Formula & System & Theory & Remark & Result \\
\hline
1L MoS₂ covered by amorphous SiO₂ & Si atom (bonded to 4 O at 1.58 to 1.80 Å; 2.7 Å from the defect's centre; 3.8 Å into the amorphous SiO2 from the interface) at an O vacancy (charge +2; 1.8 Å into the amorphous SiO2 from the interface) in a stack & r2SCAN ΔSCF on HSE06+D3(BJ) geometries & atoms' shifts narrowly missed their lab check; one small model of the interface; includes a wider rearrangement of the stack; the frozen core made Si's shifts 12% too large in test molecules & ΔEB(Si 2p) relative to the same atom in the defect-free system 2.11 eV \\
compressively strained SiO₂/Si(001) (1.5% biaxial) & Si atom (bonded to 4 O at 1.60 to 1.62 Å; bonded to the added O; 0.3 Å into the Si from the interface) at interstitial O (charge 0; 0.1 Å into the Si from the interface) in a stack & r2SCAN ΔSCF on HSE06 geometries & atoms' shifts narrowly missed their lab check; one small model of the interface; the frozen core made Si's shifts 12% too large in test molecules & ΔEB(Si 2p) relative to the same atom in the defect-free system 0.97 eV \\
nitrided SiO₂/4H-SiC (polar faces) & Si atom (bonded to 1 H at 1.48 Å and 3 C at 1.88 Å; bonded to the added H; 0.8 Å into the 4H-SiC from the interface at the Si face (0001) of 4H-SiC) at an O vacancy with added 2 H (charge +2; 1.3 Å into the amorphous SiO2 from the interface at the Si face (0001) of 4H-SiC) in a stack & r2SCAN ΔSCF on HSE06 geometries & atoms' shifts narrowly missed their lab check; one small model of the interface; the frozen core made Si's shifts 12% too large in test molecules & ΔEB(Si 2p) relative to the same atom in the defect-free system 0.36 eV \\
4H-carborundum & (N_{C} + N_{C}) complex, 4H polytype, charge 0, on the C site with 4 Si at 1.89 Å and the C site with 4 Si at 1.88 to 1.90 Å, atom: Si with 2 C at 1.84 Å, 1 N at 1.86 Å and 3 Si at 2.40 to 2.58 Å, 1.9 Å from the defect & HSE06 ΔSCF on r2SCAN geometries & such values missed their lab check; the frozen core may make Si's shifts 10 to 20% too large & silicon 2p core-electron binding energy minus its value at the same site in the defect-free lattice -0.36 eV; Si 2p core-level shift with respect to the site-averaged pristine bulk value -0.38 eV \\
HfO₂/SiO₂ on Si₀.₅Ge₀.₅(001) pseudomorphically strained to Si & Si atom (bonded to 3 Ge at 2.36 to 2.38 Å and 1 Si at 2.38 Å; 5.5 Å from the defect's centre; 6.0 Å into the Si0.5Ge0.5 from the Si0.5Ge0.5/SiO2 interface at the channel's upper face) at interstitial H (charge +1; 8.1 Å into the Si0.5Ge0.5 from the Si0.5Ge0.5/SiO2 interface at the channel's lower face) in a stack & r2SCAN ΔSCF on HSE06 geometries & atoms' shifts narrowly missed their lab check; one small model of the interface; the alloy is an ordered stand-in; includes a wider rearrangement of the stack; atoms move off their sites; the frozen core made Si's shifts 12% too large in test molecules & ΔEB(Si 2p) relative to the same atom in the defect-free system 0.20 eV \\
Si4O5N2 on Si(001) & Si atom (bonded to 2 O at 1.62 to 1.64 Å and 2 N at 1.70 to 1.78 Å; bonded to the added O; 3.5 Å into the amorphous Si4O5N2 from the interface) at an N dangling bond (backed by two Si) with O in place of the N (charge 0; 3.6 Å into the amorphous Si4O5N2 from the interface) in a stack & HSE06 ΔSCF & atoms' shifts narrowly missed their lab check; one small model of the interface; the frozen core made Si's shifts 12% too large in test molecules; includes this model's interface dipole & silicon 2p core-electron binding energy relative to its average inside the Si with the defect absent 3.15 eV \\
SiO₂-on-Si₃N₄ structure & Si atom (bonded to 3 O at 1.60 to 1.62 Å and 1 N at 1.69 Å; 4.2 Å from the defect's centre; 0.4 Å into the amorphous SiO2 from the interface) at interstitial O (charge 0; 0.5 Å into the amorphous Si3N4 from the interface) in a stack & r2SCAN ΔSCF on HSE06 geometries & atoms' shifts narrowly missed their lab check; one small model of the interface; the frozen core made Si's shifts 12% too large in test molecules & ΔEB(Si 2p) relative to the same atom in the defect-free system -0.02 eV \\
amorphous Al₂O₃/amorphous SiO₂ heterostructure & Si atom (bonded to 4 O at 1.56 to 1.76 Å; 3.8 Å from the defect's centre; 0.3 Å into the amorphous Al2O3 from the interface) at an O vacancy with added 2 H (charge +4; 2.4 Å into the amorphous Al2O3 from the interface) in a stack & HSE06 ΔSCF & atoms' shifts narrowly missed their lab check; one small model of the interface; includes a wider rearrangement of the stack; an unsure alignment; atoms move off their sites; the passivant doesn't stay bonded at the defect; the frozen core made Si's shifts 12% too large in test molecules; includes this model's interface dipole & Si 2p chemical shift from the average binding energy in the bulk-like region of the amorphous SiO₂ in the absence of the defect 1.67 eV \\
amorphous SiO₂ on an amorphous InGaZnO₄ substrate (structural model 2) & Si atom (bonded to 4 O at 1.60 to 1.64 Å; 3.4 Å from the defect's centre; 1.2 Å into the amorphous SiO2 from the interface) at an O vacancy (charge 0; 2.9 Å into the amorphous SiO2 from the interface) in a stack & HSE06 ΔSCF & atoms' shifts narrowly missed their lab check; one small model of the interface; includes a wider rearrangement of the stack; atoms move off their sites; the carrier is trapped on other atoms nearby; the frozen core made Si's shifts 12% too large in test molecules & ΔEB(Si 2p) relative to the same atom in the defect-free system -0.62 eV \\
epi-Si₀.₇₅Ge₀.₂₅ on (001) Si with no strain relaxation & Si atom (bonded to 3 Si at 2.36 to 2.43 Å; 2.1 Å from the defect's centre; 7.5 Å into the Si from the other interface) at a Si vacancy (charge -2; 7.5 Å into the Si from the interface) in a stack & HSE06 ΔSCF & atoms' shifts narrowly missed their lab check; one small model of the interface; the frozen core made Si's shifts 12% too large in test molecules & ΔEB(Si 2p) relative to the same atom in the defect-free system -0.95 eV \\
Si₂N₂O on (001) silicon & Si atom (bonded to 1 N at 1.76 Å and 3 Si at 2.35 to 2.47 Å; 1.3 Å from the defect's centre; 0.7 Å into the Si from the interface) at an O vacancy (charge 0; 0.5 Å into the amorphous Si2N2O from the interface) in a stack & HSE06 ΔSCF & atoms' shifts narrowly missed their lab check; one small model of the interface; the frozen core made Si's shifts 12% too large in test molecules & silicon 2p core-electron binding energy relative to its average inside the Si with the defect absent 0.81 eV \\
La-doped HfO₂/SiO₂/Si(001) & Si atom (bonded to 1 F at 1.60 Å, 1 O at 1.64 Å and 2 Si at 2.33 Å; bonded to the added F; 0.6 Å into the Si from the Si/SiO2 interface at the channel's upper face) at a Si dangling bond (backed by two Si and one O) with added F (charge 0; 0.1 Å into the amorphous SiO2 from the Si/SiO2 interface at the channel's upper face) in a stack & HSE06 ΔSCF & atoms' shifts narrowly missed their lab check; one small model of the interface; the frozen core made Si's shifts 12% too large in test molecules & ΔEB(Si 2p) relative to the same atom in the defect-free system 0.87 eV \\